Simulation summary

Within DFT-r2SCAN, MgRh6Ge3P [P-6m2] is found to have a real part of the dielectric function at 633 nm of 5.5 and an imaginary permittivity ε″ at 633 nm of 19.

SrY4S5 [C2/m] was studied in DFT-r2SCAN, where its real part of the dielectric function at 633 nm equals -5.8 and its imaginary permittivity ε″ at 633 nm equals 2.3.

SrCaPtAg [F-43m] was studied in DFT-r2SCAN, where its real part of the dielectric function at 633 nm equals -6.9 and its imaginary permittivity ε″ at 633 nm equals 16.

Within DFT-r2SCAN, ScPtP [P2_1/m] is found to have a real part of the dielectric function at 633 nm of 16 and an imaginary permittivity ε″ at 633 nm of 18.

Mg2RhIn [I-4m2] was studied in DFT-r2SCAN, where its real part of the dielectric function at 633 nm equals 8.8 and its imaginary permittivity ε″ at 633 nm equals 23.

Sr2Mg3Ag [R-3m] was studied in DFT-r2SCAN, where its real part of the dielectric function at 633 nm equals -14 and its imaginary permittivity ε″ at 633 nm equals 7.2.

SrGaSn [P3m1] was studied in DFT-r2SCAN, where its real part of the dielectric function at 633 nm equals 5.0 and its imaginary permittivity ε″ at 633 nm equals 21.

SrCaAu4Sn2 [R-3m] was studied in DFT-r2SCAN, where its real part of the dielectric function at 633 nm equals -16 and its imaginary permittivity ε″ at 633 nm equals 13.

Within DFT-r2SCAN, Ca2PdGa3Al4 [P-4m2] is found to have a real part of the dielectric function at 633 nm of 7.6 and an imaginary permittivity ε″ at 633 nm of 19.

Mg2TiSn [P4/mmm] was studied in DFT-r2SCAN, where its real part of the dielectric function at 633 nm equals 4.6 and its imaginary permittivity ε″ at 633 nm equals 23.

Within DFT-r2SCAN, CaScPt2Al [I-4m2] is found to have a real part of the dielectric function at 633 nm of -0.63 and an imaginary permittivity ε″ at 633 nm of 11.

Within r2SCAN+rVV10, LaPd4Bi4 [I4/m] is found to have a real part of the dielectric function at 633 nm of -0.39 and an imaginary permittivity ε″ at 633 nm of 17.

Within DFT-r2SCAN, Zr3Al3Si2 [P-62m] is found to have a real part of the dielectric function at 633 nm of 8.5 and an imaginary permittivity ε″ at 633 nm of 24.

NiCu5Ga2 [Pbam] was studied in DFT-r2SCAN, where its real part of the dielectric function at 633 nm equals -7.5 and its imaginary permittivity ε″ at 633 nm equals 15.

Within DFT-r2SCAN, Sc2MgAu4Sn [R-3m] is found to have a real part of the dielectric function at 633 nm of -7.9 and an imaginary permittivity ε″ at 633 nm of 18.

La2ScZrO [P4/mmm] was studied in DFT-r2SCAN, where its real part of the dielectric function at 633 nm equals -7.2 and its imaginary permittivity ε″ at 633 nm equals 18.

Within DFT-r2SCAN, YRhGa [Pnma] is found to have a real part of the dielectric function at 633 nm of 3.2 and an imaginary permittivity ε″ at 633 nm of 18.

Ca2PdAl12 [P4/nbm] was studied in DFT-r2SCAN, where its real part of the dielectric function at 633 nm equals 1.5 and its imaginary permittivity ε″ at 633 nm equals 27.

Within DFT-r2SCAN, LaY4Mg [P4/mmm] is found to have a real part of the dielectric function at 633 nm of -1.4 and an imaginary permittivity ε″ at 633 nm of 18.

Within DFT-r2SCAN, SrCaMgIn [F-43m] is found to have a real part of the dielectric function at 633 nm of -5.7 and an imaginary permittivity ε″ at 633 nm of 20.

Ca4Ni3Cu [Pmm2] was studied in DFT-r2SCAN, where its real part of the dielectric function at 633 nm equals -1.9 and its imaginary permittivity ε″ at 633 nm equals 14.

Within DFT-r2SCAN, Ti7NiC5 [Cmcm] is found to have a real part of the dielectric function at 633 nm of 4.9 and an imaginary permittivity ε″ at 633 nm of 18.

YZrB4 [Immm] was studied in DFT-r2SCAN, where its real part of the dielectric function at 633 nm equals 9.4 and its imaginary permittivity ε″ at 633 nm equals 12.

Ni9PdAl2 [P4/mmm] was studied in DFT-r2SCAN, where its real part of the dielectric function at 633 nm equals -11 and its imaginary permittivity ε″ at 633 nm equals 22.